Computed values

We ran B3LYP-D4/C-PCM on the intermediate of water-driven cleavage of the Al-Sb linkage of the AlSb cluster model AlCl₂(H₂O)-SbH₂ in the aqueous phase (3 further explicit waters, in pure water, hydrolysis; at this point: with the bond broken and no new group other than water on the metal) and found that its Al-Sb distance (bond to the leaving group) is 4.490 Å.

When Si/Ti-codoped ZrO<sub>2</sub> in the antipolar Pbca phase, 6.25 cation% Si and 6.25 cation% Ti (σ = 0, single SQS configuration, Zr<sub>28</sub>Si<sub>2</sub>Ti<sub>2</sub>O<sub>64</sub>) is calculated with GGA-PBEsol (remark: not checked against measurements), the shortest edge of the pseudocubic cell is 4.975 Å, the middle edge of the pseudocubic cell is 5.060 Å and the longest edge of the pseudocubic cell is 5.195 Å.

When C on O's site next to Y on Zr's site in monoclinic ZrO2 (space group P21/c) (charge +3, on the O site with 3 Zr at 2.05 to 2.16 Å, atom: Y with 6 O at 2.12 to 2.30 Å, part of the defect) is calculated with r²SCAN, the Bader charge of Y (ground state) is 2.22 e.

We ran HSE on Zn_Hf near the a-HfO<sub>2</sub>/a-InGa<sub>3</sub>Zn<sub>2</sub>O<sub>8</sub> interface (site 0.9 Å deep on the a-HfO<sub>2</sub> side of interface 2, coordinated by 6 O, E<sub>F</sub> = E<sub>VBM</sub>(a-InGa<sub>3</sub>Zn<sub>2</sub>O<sub>8</sub>), μ_Zn and μ_Hf from bulk hcp Zn and hcp Hf) (remark: one site in one model; includes a wider rearrangement of the stack; not converged with the cell's size; a hybrid's energy for a metal is a doubtful reference; not checked against measurements) and found that its formation energy (charge +2) is 6.99 eV and its formation energy (charge +1) is 8.08 eV.

We ran r²SCAN on an Hf atom dissolved interstitially in amorphous Ru<sub>80</sub>P<sub>20</sub> (largest-void insertion with ionic relaxation, mean of the per-site values) (remark: not checked against measurements; a learned potential made the glass) and found that its solution energy (against bulk Hf) is -0.95 eV.

We ran HSE06 on r²SCAN geometries on an In atom (bonded to 6 O; to 7 O without the defect; 2.60 Å from the defect) at interstitial H (charge -1; as a hydroxyl; nearest metals In at 2.5 Å, In at 2.5 Å, In at 2.6 Å, In at 2.8 Å and In at 3.2 Å) in In-Ga-O in the amorphous phase (In:Ga at. ratio 3:1) (remark: such values missed their lab check, which had only other elements; a learned potential made the glass; metals trap two of the electrons, and in HSE06 such forms are almost never as stable as charge +1; includes a lasting rearrangement of the glass) and found that its quadrupole coupling C_Q of ¹¹⁵In is 158 MHz.

We ran rev-vdW-DF2 on Ir(CH<sub>2</sub>CHCH<sub>2</sub>)<sub>3</sub>* + O* -> Ir(CH<sub>2</sub>CHCH<sub>2</sub>)<sub>2</sub>* + CH<sub>2</sub>CH(CH<sub>2</sub>)O* on Ir (100) (remark: this method missed its lab check; only an estimate, as no saddle converged) and found that its activation barrier from the separately adsorbed reactants is 0.33 eV.

When a surface Hf atom (bonded to 3 O and 4 F, and to As of the adsorbate; 2.1 Å below the adsorbate-free surface's top heavy atom) beside intact adsorbed AsH3 on F-terminated m-HfO<sub>2</sub>(-111) (18.3 F nm⁻²) (coverage = 0.76/nm2) is calculated with r²SCAN ΔSCF on r²SCAN+rVV10 geometries (remark: its lab check passed, but had no case like this; the surface is metastable, as it has a lower form; a bond of the surface opens; less sure for a transition metal in a compound), the core-level Hf 4f7/2 binding-energy shift (relative to the substrate's own line) is 0.89 eV, the initial-state part of the Hf 4f7/2 shift (relative to the substrate's own line) is 0.77 eV and the final-state (screening) part of the Hf 4f7/2 shift (relative to the substrate's own line) is 0.12 eV.

We ran GGA-PBEsol on C-doped monoclinic HfO<sub>2</sub> (P21/c) with C on 3.12% of anion sites and charge-compensating vacancies on 3.12% of O sites (σ = 0, Hf<sub>32</sub>C<sub>2</sub>O<sub>60</sub> supercell) (remark: not checked against measurements) and found that its mean optical permittivity is 5.17.

We ran ωB97X-D3(BJ) on the transition state of the gas-phase oxidative addition Ir(Me-amd)(CO)2 + SiH2Cl2 → Ir(Me-amd)(SiH2Cl)Cl(CO)2 (singlet path; Me-amd: N,N'-dimethylacetamidinate) and found that its Si-Cl distance (breaking bond) is 2.23 Å, its Si-Cl Mayer bond order (breaking bond) is 0.81, its Ir-Si distance (forming bond) is 2.52 Å, its Ir-Si Mayer bond order (forming bond) is 0.60, its Ir-Cl distance (forming bond) is 2.50 Å and its Ir-Cl Mayer bond order (forming bond) is 0.36.

When a C atom (bonded to 3 H and C) of intact adsorbed MeCHO on TiO<sub>2</sub>(001) (anatase, hydroxylated, terminal OH at 4.7 nm⁻²) (coverage = 0.78/nm2) is calculated with HSE06 ΔSCF on r²SCAN+rVV10 geometries (remark: not checked against measurements; the real surface's full reconstruction is left out; at best metastable, as a reacted form is lower), the core-level C 1s binding-energy shift (relative to C bonded to 3 H and C in gaseous MeCHO) is -0.20 eV.

We ran harmonic transition-state theory on optB88-vdW//rev-vdW-DF2 on the reaction H2* + Cl* → HCl* + H* on Al-terminated D023-ZrAl3(110) (remark: the same calculation in rev-vdW-DF2 missed its lab check on barriers; DFT didn't follow the whole path) and found that its log10 of the forward rate constant in s⁻¹ (200 °C, per site at unit coverages) is -6.0, its log10 of the forward rate constant in s⁻¹ (300 °C, per site at unit coverages) is -3.3, its log10 of the forward rate constant in s⁻¹ (400 °C, per site at unit coverages) is -1.4 and its log10 of the backward rate constant in s⁻¹ (300 °C, per site at unit coverages) is 10.5.

We ran ωB97M-V with measured sublimation enthalpies and rev-vdW-DF2's formation energy of the solid on the reaction Cu(acac)2(g) + 4 Al(CH3)3(g) → CuAl2(s) + 2 Al(acac)(CH3)2(g) + 8 CH3(g) (acac: acetylacetonate) (remark: this method missed its lab check) and found that its reaction enthalpy at 298 K is 8.47 eV.

When the reaction Hf(NH2)I* → Hf(NH2)* + I* on Hf/N-terminated HfN(100) is calculated with rev-vdW-DF2 (remark: this method missed its lab check; close to its periodic image, so may depend on the cell's size; no saddle was found on the path; the top lies below the separated reactants or products), the energy of the proposed path's top above the adsorbed reactant is 0.75 eV.

We ran HSE06 on r²SCAN+rVV10 geometries on zinc blende Al0.75Sc0.25N with Ca on 8.33% of the cation sites and Ti on 8.33% of the cation sites (stress-free, one quasi-random Al28Sc12Ti4Ca4N48 cell) (remark: not checked against measurements) and found that its energy relative to the wurtzite phase is 127.5 meV per formula unit.

When He trapped at a vacancy of O in IrO<sub>2</sub> (space group P4<sub>2</sub>/mnm, #136) (He coordinated by 5 O and 2 Ir) is calculated with RPBE on rescaled r²SCAN geometries (remark: not checked against measurements), the binding energy of interstitial He to the vacancy (positive if they attract, without zero-point energy) is 0.25 eV and the binding energy of interstitial He to the vacancy (positive if they attract, with zero-point energy from r2SCAN) is 0.25 eV.

We ran rev-vdW-DF2//r²SCAN+rVV10 on the ligand transfer F* + Hacac → acac* + HF, which hands acac to a top Al atom (originally bonded to 5 F) on α-AlF<sub>3</sub>(11-20) (periodic surface cell, 1.39 nm² in area) (remark: r2SCAN+rVV10 missed its lab check on barriers; a lower path may exist; the saddle may be that of another motion) and found that its activation barrier (from the adsorbed state) is 0.88 eV, its transition-state energy (relative to the separated reactants) is -1.23 eV and its reverse barrier (from the adsorbed products) is 0.91 eV.

We ran r²SCAN-D4//ωB97X-D3(BJ) on the reaction NbF<sub>5</sub>(thf)(g) + e⁻ → NbF<sub>4</sub>(thf)(g) + F⁻(g) (thf: tetrahydrofuran) (remark: not checked against measurements) and found that its thermochemical threshold energy at 0 K is 2.40 eV.

We ran RPBE on V/TiN(111) (Ti-terminated, clean), single adatom (remark: the same calculation in r2SCAN+rVV10 missed its lab check on barriers; the search for paths was incomplete; the program warned about an electronic state; the slab's magnetism may be an artefact) and found that its hopping diffusion barrier in the easiest direction is 0.127 eV.

When the complex formed by substitutional sulfur and substitutional gallium in diamond cubic Si (space group Fd-3m, #227) (most favourable atomic arrangement for each defect charge) is calculated with HSE, the transition level above valence band (+1/0) is 0.95 eV, the pressure coefficient of the transition level's height above the valence band (+1/0) is -6 meV/GPa and the pressure coefficient of the transition level's depth below the conduction band (+1/0) is -12 meV/GPa.

When Ir diffusion along the Σ5(310)[001] STGB in fcc Rh is calculated with GGA-PBEsol (remark: the same calculation in r2SCAN missed its lab check), the segregation energy from its most stable site in bulk Rh (negative if bound) is -0.05 eV.

We ran HSE on N_O near the a-SiO<sub>2</sub>/a-InGaZnO<sub>4</sub> interface (1.3 Å from interface 1 in a-InGaZnO<sub>4</sub>, coordinated by 1 Ga and 2 In) (remark: one site in one model) and found that its net spin moment (charge state +5) is 0.00 μB, its length of the N atom's shortest bond, to O (charge state +5) is 1.172 Å and its intrinsic atomic orbital (IAO) charge of the N atom (charge state +5) is 0.33 e.

When the etch step (*O)2SiF2 + HF(g) + NH3(g) → (*O)SiF3 + *OH + NH3(g) (HF breaking the Si-O back bond, with NH3 as the proton's relay; once the site has reacted with 1 HF) on α-cristobalite SiO<sub>2</sub>(101) with 4.9 ≡Si-OH per nm² (one OH per surface Si bearing it) (periodic surface cell, 1.63 nm² in area) is calculated with r²SCAN+rVV10 (remark: this method missed its lab check on barriers; a higher saddle may lie on the way), the activation barrier (from the adsorbed state) is 0.70 eV, the transition-state energy (relative to the separated reactants) is -1.03 eV, the reverse barrier (from an intermediate) is 0.55 eV and the overall barrier (largest rise from any state to a later one, desorption included) is 1.30 eV.

We ran HSE on interstitial F in a non-crystalline In-Ga-Zn mixed oxide (In:Ga:Zn = 1:2:1 by moles of metal) (site where it relaxes to a fluoride ion in charge state -1, d(F–Zn) = 1.97, 2.10 Å, d(F–Ga) = 1.99 Å, E<sub>F</sub> = E<sub>CBM</sub>, μ_F = ½E(F<sub>2</sub>)) (remark: a learned potential made the glass; not checked against measurements; one site in one model) and found that its formation energy (charge -1) is -3.19 eV.